{"formula": "cubic diamond (C)", "case": "substitutional Be atom paired with a substitutional Al atom, charge-state-specific ground-state geometry", "xc": "HSE", "transition level above the valence band top at a hydrostatic volume change of -1.5% (+1/0) [eV]": 0.543, "transition level above the valence band top at a hydrostatic volume change of +1.5% (+1/0) [eV]": 0.528, "transition level above the valence band top at -2% biaxial strain in the (001) plane in the most favourable orientation (+1/0) [eV]": 0.305, "transition level above the valence band top at +2% biaxial strain in the (001) plane in the most favourable orientation (+1/0) [eV]": 0.187, "transition level above the valence band top at -1% strain under uniaxial stress along [110] in the most favourable orientation (+1/0) [eV]": 0.470, "transition level above the valence band top at +1% strain under uniaxial stress along [110] in the most favourable orientation (+1/0) [eV]": 0.411}
{"formula": "beta-Ga2O3", "sg": "No. 12", "case": "substitutional Li impurity at the Ga site paired with a substitutional Ca impurity at the Ga site, charge-state-specific ground-state geometry", "xc": "HSE", "remark": "the supercell may bias an open shell's anisotropy; not checked against measurements", "transition level above the valence band top at a hydrostatic volume change of -1.5% (0/-1) [eV]": 1.609, "transition level above the valence band top at a hydrostatic volume change of +1.5% (0/-1) [eV]": 1.697, "transition level above the valence band top at -2% biaxial strain in the (001) plane (0/-1) [eV]": 1.668, "transition level above the valence band top at +2% biaxial strain in the (001) plane (0/-1) [eV]": 1.598, "transition level above the valence band top at -1% strain under uniaxial stress along [100] (0/-1) [eV]": 1.643, "transition level above the valence band top at +1% strain under uniaxial stress along [100] (0/-1) [eV]": 1.661}
{"formula": "monoclinic HfO2", "sg": "No. 14", "case": "Cu interstitial defect paired with a substitutional Lu impurity at the Hf site, charge-state-specific ground-state geometry", "xc": "HSE", "remark": "the supercell may bias an open shell's anisotropy; not checked against measurements", "transition level above the valence band top at a hydrostatic volume change of -1.5% (+2/+1) [eV]": 0.856, "transition level above the valence band top at a hydrostatic volume change of +1.5% (+2/+1) [eV]": 0.882, "transition level above the valence band top at -2% biaxial strain in the (001) plane (+2/+1) [eV]": 0.879, "transition level above the valence band top at +2% biaxial strain in the (001) plane (+2/+1) [eV]": 0.913, "transition level above the valence band top at -1% strain under uniaxial stress along [100] (+2/+1) [eV]": 0.863, "transition level above the valence band top at +1% strain under uniaxial stress along [100] (+2/+1) [eV]": 0.862}
{"formula": "4H-SiC", "sg": "No. 186", "case": "substitutional Al impurity at the Si site paired with a substitutional Al impurity at the Si site, charge-state-specific ground-state geometry", "xc": "HSE", "remark": "the spin is unsure; its two charges lie on unlike sites or axes; not checked against measurements", "transition level above the valence band top at a hydrostatic volume change of -1.5% (0/-1) [eV]": 0.248, "transition level above the valence band top at a hydrostatic volume change of +1.5% (0/-1) [eV]": 0.243, "transition level above the valence band top at -2% biaxial strain in the (001) plane (0/-1) [eV]": 0.257, "transition level above the valence band top at -1% strain under uniaxial stress along [100] in the most favourable orientation (0/-1) [eV]": 0.142, "transition level above the valence band top at +1% strain under uniaxial stress along [100] in the most favourable orientation (0/-1) [eV]": 0.174}
{"formula": "wurtzite AlN", "case": "substitutional Mg impurity at the Al site paired with a substitutional Mg impurity at the Al site, charge-state-specific ground-state geometry", "xc": "HSE", "remark": "not checked against measurements", "transition level above the valence band top at a hydrostatic volume change of -1.5% (0/-1) [eV]": 0.484, "transition level above the valence band top at a hydrostatic volume change of +1.5% (0/-1) [eV]": 0.506, "transition level above the valence band top at -2% biaxial strain in the (001) plane (0/-1) [eV]": 0.528, "transition level above the valence band top at +2% biaxial strain in the (001) plane (0/-1) [eV]": 0.454, "transition level above the valence band top at -1% strain under uniaxial stress along [100] in the most favourable orientation (0/-1) [eV]": 0.505, "transition level above the valence band top at +1% strain under uniaxial stress along [100] in the most favourable orientation (0/-1) [eV]": 0.487}
{"formula": "wurtzite GaN", "sg": "No. 186", "case": "substitutional Ge impurity at the Ga site paired with a substitutional Ca impurity at the Ga site, charge-state-specific ground-state geometry", "xc": "HSE", "remark": "its two charges lie on unlike sites or axes; not checked against measurements", "transition level above the valence band top at a hydrostatic volume change of -1.5% (+1/0) [eV]": 0.181, "transition level above the valence band top at a hydrostatic volume change of +1.5% (+1/0) [eV]": 0.196, "transition level above the valence band top at -2% biaxial strain in the (001) plane (+1/0) [eV]": 0.115, "transition level above the valence band top at +2% biaxial strain in the (001) plane (+1/0) [eV]": 0.124, "transition level above the valence band top at -1% strain under uniaxial stress along [100] in the most favourable orientation (+1/0) [eV]": 0.144, "transition level above the valence band top at +1% strain under uniaxial stress along [100] in the most favourable orientation (+1/0) [eV]": 0.169}
{"formula": "HfSiO4", "sg": "No. 141", "case": "substitutional P impurity at the Si site paired with a substitutional B impurity at the Si site, charge-state-specific ground-state geometry", "xc": "HSE", "remark": "the pair may not be bound; not checked against measurements", "transition level above the valence band top at a hydrostatic volume change of -1.5% (0/-2) [eV]": 6.078, "transition level above the valence band top at a hydrostatic volume change of +1.5% (0/-2) [eV]": 5.910, "transition level above the valence band top at -2% biaxial strain in the (001) plane (0/-2) [eV]": 6.026, "transition level above the valence band top at +2% biaxial strain in the (001) plane (0/-2) [eV]": 5.951, "transition level above the valence band top at -1% strain under uniaxial stress along [100] in the most favourable orientation (0/-2) [eV]": 6.001, "transition level above the valence band top at +1% strain under uniaxial stress along [100] in the most favourable orientation (0/-2) [eV]": 5.990}
{"formula": "theta-Al2O3", "case": "substitutional Hf impurity at the Al site paired with a substitutional F impurity at the O site, charge-state-specific ground-state geometry", "xc": "HSE", "remark": "the supercell may bias an open shell's anisotropy; not checked against measurements", "transition level above the valence band top at a hydrostatic volume change of -1.5% (0/-1) [eV]": 5.383, "transition level above the valence band top at a hydrostatic volume change of +1.5% (0/-1) [eV]": 5.317, "transition level above the valence band top at -2% biaxial strain in the (001) plane (0/-1) [eV]": 5.350, "transition level above the valence band top at +2% biaxial strain in the (001) plane (0/-1) [eV]": 5.388, "transition level above the valence band top at -1% strain under uniaxial stress along [100] (0/-1) [eV]": 5.343, "transition level above the valence band top at +1% strain under uniaxial stress along [100] (0/-1) [eV]": 5.361}
{"formula": "quartz (SiO2)", "sg": "No. 154", "case": "Cu interstitial defect paired with a substitutional Al impurity at the Si site, charge-state-specific ground-state geometry", "xc": "HSE", "remark": "the supercell may bias an open shell's anisotropy; not checked against measurements", "transition level above the valence band top at a hydrostatic volume change of -1.5% (+1/0) [eV]": 2.663, "transition level above the valence band top at a hydrostatic volume change of +1.5% (+1/0) [eV]": 2.610, "transition level above the valence band top at -2% biaxial strain in the (001) plane (+1/0) [eV]": 2.674, "transition level above the valence band top at +2% biaxial strain in the (001) plane (+1/0) [eV]": 2.583, "transition level above the valence band top at -1% strain under uniaxial stress along [100] in the most favourable orientation (+1/0) [eV]": 2.654, "transition level above the valence band top at +1% strain under uniaxial stress along [100] in the most favourable orientation (+1/0) [eV]": 2.640}